Crystal  System  Functional  Remark  Ground-state QTAIM charge of N [e]  Atoms-in-molecules (AIM) charge on N with the core vacancy present and its charge counted [e]  Highest minus lowest initial-state N 1s core-level shift (CLS) among like atoms [eV]
β-Si3N4(0001) surface with 6.0 NH2 and 6.0 NH groups per nm²  surface N atom (bonded to 2 H and Si, and to In of the adsorbate; donating an H bond to N; level with the adsorbate-free surface's top heavy atom; one of 2 alike) beside the adsorbed product of the step N-InMe2* + NH3 → N-InMe(NH2)* + CH4 (earlier: InMe3 binds at N-H and loses Me as CH4), adsorbed at a surface density of 0.67 × 10¹⁴ per cm²  r2SCAN on r2SCAN+rVV10 geometries  the product may have lower forms  -1.59  -1.42  0.17